Computed values

Formula & Symmetry & Method & Result & observed \\
\hline
CoNi2Sn4 & C2/m & r²SCAN & density ρ 8.76 g/cm3; ΔE vs. competing phases 47 meV/atom; atomisation energy per atom 3.94 eV/atom; N(E$_F$) 0.50 per eV per atom & - \\
cubic cesium hexachlororhenate (Cs$_2$ReCl$_6$) & Fm$\bar{3}$m, cubic & r²SCAN+rVV10 & density ρ 4.20 g/cm3; ΔE vs. competing phases -134 meV/atom; atomisation energy per atom 3.65 eV/atom & - \\
tetragonal ScTiNi$_2$C$_4$ & P4mm, tetragonal & r²SCAN & density ρ 5.51 g/cm3; ΔE vs. competing phases 158 meV/atom; atomisation energy per atom 6.34 eV/atom; N(E$_F$) 0.44 per eV per atom & - \\
ThNi2Si2 & I4/mmm & r²SCAN & density ρ 8.54 g/cm3; ΔE vs. competing phases 14 meV/atom; atomisation energy per atom 5.77 eV/atom; N(E$_F$) 0.51 per eV per atom & density = 8.49 g/cm³ (ThCr2Si2 type, X-ray density, X-ray diffraction) \\
RbSrBi & R-3m & r²SCAN & density ρ 4.37 g/cm3; atomisation energy per atom 2.45 eV/atom & - \\
Na3MnO4 & Pmn21 & r²SCAN+rVV10 & density ρ 2.72 g/cm3; ΔE vs. competing phases -31 meV/atom; atomisation energy per atom 4.15 eV/atom & - \\
tetragonal Na$_2$ReO$_4$F & P4$_2$22, tetragonal & GGA-PBE & density ρ 2.15 g/cm3; ΔE vs. competing phases 47 meV/atom; atomisation energy per atom 4.99 eV/atom & - \\
rhombohedral Tm$_3$AlS$_6$ & R3, rhombohedral & r²SCAN & density ρ 5.14 g/cm3 & - \\